Compound, Space group, System, experiment, Method, Heat of formation [eV per atom]
monoclinic Li2IrO4 (lithium iridium oxide), "P2/c, #13", -, -, r²SCAN, -1.34
hexagonal Cs3As (caesium arsenide), "P6_3/m, #176", -, -, r²SCAN+rVV10, -0.44
tetragonal Mo3B2 (molybdenum boride), "P4/mbm, #127", -, -, r²SCAN, -0.40
KMn2ScS4, P-3m1, -, -, r²SCAN, -1.55
cubic CuFe5O8 (copper iron oxide), "F-43m, #216", -, -, r²SCAN+U, -1.52
rhombohedral K2Pt4Ge2F, "R-3m, #166", -, -, r²SCAN, -0.98
cubic thallium cadmium trifluoride, -, -, -, r²SCAN, -2.25
Mo5O2F13, Cmmm, -, -, r²SCAN, -2.51
rhombohedral Mn2S3 (dimanganese trisulfide), "R-3c, #167", -, -, r²SCAN, -0.86
orthorhombic Zr3Cu4Si4 (zirconium copper silicide), "Immm, #71", -, -, PBE, -0.59
Mo3Re2B4C3, P-6m2, -, -, r²SCAN, -0.23
orthorhombic intermetallic ScReMn, "Imma, #74", -, -, r²SCAN, -0.24
orthorhombic intermetallic Np2In5Sn, "Pbam, #55", -, -, r²SCAN, -0.42
orthorhombic LuVO4 (lutetium vanadate), "Cmcm, #63", -, -, r²SCAN+U, -3.10
antiperovskite Mn3GaC, "Pm-3m, #221", no spin, -, r²SCAN, 0.26
rhombohedral Sr3Bi2 (tristrontium dibismuthide), "R-3c, #167", -, -, PBE, -0.84
monoclinic Cs2(OH)Br, "P2_1/m, #11", -, -, r²SCAN+rVV10, -1.68
Mn2CoNiSb2, P-4m2, -, -, PBE, -0.12
LiMnF4, P1, -, -, r²SCAN+U, -2.84
rhombohedral Ca3RhO6 (calcium rhodium oxide), "R-3c, #167", -, -, r²SCAN, -2.22
orthorhombic IrPSe, "Pca2_1, #29", -, -, HSE06+D3, -0.92
LuYCl6, R-3, -, -, r²SCAN0, -2.64
Na2TiSbO5F, Pc, -, -, r²SCAN, -2.45
natrite (soda ash), -, -, formation enthalpy -1130.7 kJ/mol (298.15 K), HSE06, -1.79